{"formula": "Zr2TiCu", "sg": "#123", "xc": "GGA-PBEsol", "formation energy [eV per atom]": -0.08}
{"formula": "ordered Sn0.125Si0.875", "sg": "#6", "xc": "MS-B86bl", "mean atomic volume [A^3/atom]": 21.9}
{"formula": "C2ClNO", "sg": "#2", "case": "pressure: 1.5 GPa", "xc": "r2SCAN+D3(BJ)", "min. optical phonon freq. at Γ (imag. as negative) [cm⁻¹]": 77.79}
{"formula": "Al4NAs2Sb", "sg": "#121", "case": "pressure: 0.5 GPa", "xc": "SevenNet-0 (machine-learned potential)", "mean atomic volume [A^3/atom]": 20.4}
{"formula": "BaCa3S4", "sg": "P4/mmm", "xc": "r²SCAN", "mean atomic volume [A^3/atom]": 26.0}
{"formula": "TiNiAl2", "sg": "P4/mmm", "xc": "HSE", "remark": "doubtful: it includes the strain energy of another functional's geometry", "formation energy [eV per atom]": -0.49}
{"formula": "ordered Ta5Si0.5Ge0.5", "sg": "#12", "xc": "PET-OMat-S (machine-learned potential)", "Debye temperature (elastic) [K]": 233.7}
{"formula": "BiAlO3", "sg": "#8", "xc": "GGA-PBEsol", "remark": "without LO-TO splitting", "highest-frequency Γ mode without LO–TO splitting [cm⁻¹]": 671}
{"formula": "CaSnP2", "sg": "#122", "xc": "HSE", "min. optical phonon freq. at Γ (imag. as negative) [cm⁻¹]": 80.37}
{"formula": "Au2GeO3", "sg": "#9", "xc": "r²SCAN", "first-shell ⟨d⟩ at the Au site [angstrom]": 2.248}
{"formula": "Zn2In3GaO8", "sg": "R-3m", "xc": "GGA-PBEsol", "static dielectric constant κ": 12.1}
{"formula": "ordered Mg0.25Hg0.75Se0.25Te0.75", "sg": "#160", "xc": "PET-MAD-S 1.6 (machine-learned potential)", "arithmetic mean of the Voigt and Reuss shear moduli [GPa]": 11.75, "aggregate Young's modulus Y (VRH) [GPa]": 32.15, "elastic stiffness constant C11 [GPa]": 60.45, "elastic stiffness constant C12 [GPa]": 32.95, "elastic stiffness constant C13 [GPa]": 27.58, "elastic stiffness constant C33 [GPa]": 68.39}